Simulation summary

At the r2SCAN+D3(BJ)-ATM level, SrMg2O3 (space group Immm) shows a ΔH_f of -2.96 eV/atom.